First-principles data

V_O–H pair near the HfO2/GaN(0001) heterointerface, interface 1, GaN (0001) (Ga face)/amorphous HfO2, d = 0.8 Å into the HfO2 by HSE06 (remark: one site in one model; includes a wider rearrangement of the stack; not checked against measurements) -> hydrogen binding energy relative to the interstitial 4.6 Å inside amorphous HfO2, with the Fermi level at the GaN conduction band minimum (positive if bound) 0.06 eV